DFT results

At the r²SCAN level, fcc Rh Σ3(112)[1-10] symmetrical tilt grain boundary with Cu solute (one Rh atom replaced by solute per 0.71 nm² of GB, 3.6 Å from the boundary plane) (remark: this method missed its lab check) shows a segregation energy relative to a substitutional site in bulk Rh (negative = favorable segregation) of -0.13 eV.